DFT results

Crystal, Space group, Theory, Result
magnesium mercury fluoride (Mg2HgF6), Pbcn, r2SCAN, E_f -3.07 eV/atom
FeMn3O4F4, C2, r²SCAN+U, cell volume per atom 10.8 Å^3/atom
nickel tantalum telluride (NiTa2Te2), P2/m, PBE, net spin moment 0.00 Bohr magnetons per atom
MgB2N2, R-3m, HSE06, cell volume per atom 7.1 Å^3/atom